Simulation summary

[PBEsol] Ti3ZnN2 (P63/mmc): mean density of states in a window of roughly ±0.4 eV centred on EF = 0.495 states/eV per atom
[v2-sregTM] TaW₄MoAs₆ (P3m1, no. 156), uniaxial strain ε = -0.8% along [0001]: mean density of states in a window of roughly ±0.4 eV centred on EF = 0.973 states/eV per atom